Compound & Symmetry & System & Functional & Result \\
\hline
Zr$_4$W$_3$Re$_5$ & R$\bar{3}$m & (10$\bar{1}$4) face & DFT-PBEsol & E$_{surf}$ 3.21 J m⁻² \\
GdZr$_2$N$_3$ & P$\bar{3}$m1 & - & DFT (r2SCAN) & maximum local magnetic moment 6.90 Bohr magnetons; saturation magnetization 0.00 T; abs(P(E$_F$)) 0.00 %; energy advantage of parallel spin alignment over the best alternative arrangement -4 meV per magnetic atom \\